With r²SCAN, we obtain for the neutral helium interstitial in NaLuRuH6 (space group F-43m, No. 216) (36-atom cell, from the pure elements) a formation energy E_f of 1.3 eV.
With GGA-PBEsol, we obtain for CoNi2Zn(10-10) (space group R-3m, No. 166) (5.1 Å film) a mean density of states in a window of roughly ±0.2 eV centred on EF of 1.229 states/eV per atom, a degree of spin polarisation around EF of -61.76 % and a largest local magnetic moment (spin contribution) of 1.876 μ_B.
Calculations on a neutral aluminum vacancy defect (next to 4 P) in Al4P3As (space group Pmm2, No. 25) (32-atom cell) with r²SCAN+D4 yield a M_tot per cell of 3 μ_B and a largest local magnetic moment (spin contribution) of 0.392 μ_B.
Calculations on tantalum substituting for indium in w-InN (1 in 18) with r²SCAN+D3(BJ)-ATM yield a substitution energy of -1.7 eV.
With GGA-PBEsol, we obtain for a neutral hafnium antisite on the zirconium site in HfZrNb2N4 (space group P-6m2, No. 187) (32-atom cell, from the pure elements) a formation energy E_f of 0.1 eV.
Calculations on Cs2TlCl5(100) (space group I4mm, No. 107) (19.3 Å film) with PET-OMAD-S+D3(BJ) (machine-learned potential) yield a γ_surf of 0.2 J/m².
With HSE, we obtain for Co3PtNi3(0001) (space group P63/m, No. 176) (4.1 Å film) a mean density of states in a window of roughly ±0.2 eV centred on EF of 0.281 states/eV per atom, a degree of spin polarisation around EF of -3.16 % and a largest local magnetic moment (spin contribution) of 2.297 μ_B.
With HSE12s, we obtain for HfTi2ZrO (space group P4/mmm, No. 123) a mean density of states in a window of roughly ±0.4 eV centred on EF of 0.589 states/eV per atom.
With HSE, we obtain for a neutral zirconium vacancy defect in HfZrV4 (space group F-43m, No. 216) (24-atom cell) a mean density of states in a window of roughly ±0.4 eV centred on EF of 0.989 states/eV per atom.
Calculations on Al4CO4 (space group Cmc21, No. 36) with WC yield a calculated direct gap Eg,dir of 3.966 eV.
With AM05, we obtain for Al substituting for Ga in Hf2GaAs3 (space group P-4m2) (1 in 8) a mean density of states in a window of roughly ±0.4 eV centred on EF of 0.354 states/eV per atom.
Calculations on a neutral aluminum vacancy defect in AlBN2 (space group R3m, No. 160) (64-atom cell) with TPSS yield a calculated largest energy gap near the Fermi level of 1.706 eV and a calculated gap between the highest occupied and lowest unoccupied levels of 0.881 eV.
Calculations on SnGe8Si3 (space group Pm, No. 6) with AM05 yield a calculated gap between the highest occupied and lowest unoccupied levels of 0.057 eV.
With PBEsol+DMFT, we obtain for Nb5Fe (space group P4/mmm, No. 123) a long-time d-shell moment in the paramagnet (maximum over sites) of 0.536 μ_B and a maximum equal-time d-shell moment of 1.883 μ_B.
With PET-OMat-S (machine-learned potential), we obtain for a neutral tin antisite on the magnesium site (8-fold site) in Mg6CoSn2 (space group P-62m, No. 189) (27-atom cell, from the pure elements) (remark: doubtful: a label or description may not fit the structure that was computed) a formation energy E_f of -0.3 eV.
With v2-sregTM, we obtain for BaCa3Sn2Sb4 (space group C2, No. 5) a mean density of states in a window of roughly ±0.4 eV centred on EF of 0.393 states/eV per atom.
With DFT-LDA, we obtain for a neutral Mg-on-Rh antisite in MgRhCo2C (space group P4/mmm) (30-atom cell) a mean density of states in a window of roughly ±0.4 eV centred on EF of 0.892 states/eV per atom, a M_tot per cell of 0.019 μ_B and a largest local magnetic moment (spin contribution) of 0.004 μ_B.
Calculations on a neutral rhodium vacancy defect in La4Rh (space group I41/amd, No. 141) (30-atom cell) with HSE yield a mean density of states in a window of roughly ±0.4 eV centred on EF of 1.034 states/eV per atom.
Calculations on Pd6AuIn8(11-20) (space group R-3, No. 148) (7.8 Å film) with r²SCAN yield a nearest-neighbor distance averaged over all atoms of 2.682 angstrom, a geometric slab thickness excluding atomic radii of 6.612 angstrom and a shortest interatomic distance d_min of 2.607 angstrom.
With r²SCAN+rVV10, we obtain for Ta2NiSi2 (space group C2/m, No. 12) a volume per atom of 14 Å^3/atom.
Calculations on MgSn5Te6 (space group C2/m, No. 12) with PET-OMAD-S (machine-learned potential) yield an arithmetic mean of the Voigt and Reuss shear moduli of 21.98 GPa, a Young's modulus (Voigt–Reuss–Hill average) of 55.44 GPa, a polycrystalline Poisson's ratio ν (Hill average) of 0.261, a polycrystalline P-wave velocity of 3.274 km s⁻¹, a polycrystalline transverse sound velocity of 1.862 km s⁻¹ and a Debye temperature derived from elastic moduli of 197.9 K.
Calculations on the neutral hydrogen interstitial in Y7Pt3 (space group P63mc, No. 186) (40-atom cell, Pt-rich) with r²SCAN (remark: doubtful: the cells may differ in a second way, such as a distortion that only some of them made, so their differences needn't come from the stated change) yield a formation energy E_f of -1.2 eV.
With r²SCAN, we obtain for a neutral oxygen vacancy defect in a sheet of ZrP2O6F2 (33-atom cell) (remark: doubtful) an ionization energy of 7.7 eV.
Calculations on TaNbMo2 (space group Cmm2, No. 35) with GGA-PBEsol yield a polycrystalline transverse sound velocity of 2.704 km s⁻¹ and a Debye temperature derived from elastic moduli of 355.9 K.